Compound	Space group	Functional	Result
Hf8C3N2	C2/m	r2SCAN meta-GGA	plasma energy in r2SCAN 3.04 eV; resistivity at 300 K of a square wire 8 nm wide in r2SCAN 48.6 μΩ cm; phonon-limited resistivity at 77 K by Ziman's formula in r2SCAN 5.54 μΩ cm; Drude lifetime of the electrons at 300 K in r2SCAN 13.0 fs; rise of the phonon-limited resistivity with temperature at 300 K 0.403 % per K; ratio of the highest to the lowest resistivity by direction in r2SCAN 1.78
C1 S2 (1 0 1) surface	No. 64	r2SCAN+rVV10	surface energy 0.11 J/m2